With PBEsol on HSE06 geometries, we obtain for interstitial Zr in monoclinic ZrO2 (space group P21/c) (charge -1, spin 1/2, about C1 symmetry, nucleus: Zr with 7 O at 2.10 to 2.36 Å and 1 Zr at 2.63 Å, 5.11 Å from the atom with the most spin) (remark: not checked against measurements) a ⁹¹Zr quadrupole coupling constant C$_{Q}$ of 40.2 MHz.